A Ga atom (bonded to 5 O; to 4 O without the defect; 3.21 Å from the defect) at an O vacancy holding one H (charge -1; as H on metal; the missing O was bonded to 1 In, 1 Ga and 1 Zn; nearest metals In at 1.5 Å, Ga at 1.6 Å, Ga at 2.6 Å, Ga at 3.5 Å and Ga at 3.6 Å) in amorphous InGaZnO₄ (a-InGaZnO₄) was studied in LAK on r2SCAN geometries (remark: such values missed their lab check; a learned potential made the glass; the structure isn't a minimum in HSE06; metals trap two of the electrons, and in HSE06 such forms are almost never as stable as charge +1), where its quadrupole coupling C_Q of ⁷¹Ga equals 12.7 MHz.